Heusler NbCo2Al in Fm-3m, -1.5% uniaxial strain along [001] / r²SCAN / total magnetic moment per atom: 0.50 μB per atom [expt.: unstrained NbCo2Al (L2_1, Fm-3m): saturation moment per atom = 0.338 μB]